| Crystal | Space group | Functional | Remark | Energy of formation [eV/atom] | experiment |
|---|---|---|---|---|---|
| HfZrS2Se2 | Cm | rVV10 | - | -1.5 | - |
| Ca2MgPt4Ge3 | P-4m2 | LDA | - | -0.9 | - |
| Co2PtCu8 | C2/m | r²SCAN | - | 0.0 | - |
| C8H7SbO2 | P2_1, no. 4 | r2SCAN+D3(BJ) | - | -0.1 | - |
| Ni3Al | Cmmm | PET-OMat-S (machine-learned potential) | - | -0.4 | Ni3Al (Pm-3m): formation enthalpy -153 kJ/mol (298 K, Knudsen effusion mass spectrometry) |
| alpha-germanium monosulfide | - | rev-vdW-DF2 | - | -0.4 | formation enthalpy -69 kJ/mol (orthorhombic) |
| C12H24P2Te2 | P-1, no. 2 | vdW-DF-cx | doubtful: it includes the strain energy of another functional's geometry | 0.0 | - |
| Lu2AsTe | P-6m2, no. 187 | r²SCAN | - | -1.5 | - |
| Zr4CrMn3 | P4/mmm | rMS-RPBEl | doubtful: it includes the strain energy of another functional's geometry | 0.0 | - |
| TiRu3 | Pm-3m | r2SCAN+SOC | - | -0.2 | - |
| Y3Ag2Al7 | R-3m, no. 166 | LDA | doubtful: it includes the strain energy of another functional's geometry | -0.5 | - |
| NaCa4Ta3O12 | Im-3m | r2SCAN+rVV10 | - | -3.1 | - |
| Zr3Pt3Ge2Si | P-62m | r2SCAN+rVV10 | - | -1.1 | - |
| Mo2Ir3Co3 | Pm, no. 6 | PET-OMat-S (machine-learned potential) | - | -0.2 | - |
| GaAl5P4As2 | Cm, no. 8 | GGA-PBEsol | - | -0.5 | - |
| RuFe3Zn4 | P4/mmm, no. 123 | HSE | doubtful: the cell isn't fully relaxed | 0.0 | - |